{"formula": "vanadium aluminum carbide", "sg": "P63/mmc", "case": "Ni diffusing interstitially", "xc": "r²SCAN", "magnetic moment of Ni (in the lowest state) [μB]": 0, "relaxation volume (in the lowest state) [Å³]": 10.4, "shortest Ni-Al distance (in the lowest state) [Å]": 2.10, "shortest Ni-V distance (in the lowest state) [Å]": 2.69}